DFT results

Calculations on Ag3Hg [Pm-3m] with r²SCAN yield an electronic DOS in a window of about ±0.2 eV centered on the Fermi energy of 0.269 states/eV per atom and a mean carrier speed at the Fermi energy of 12.39 10⁵ m/s.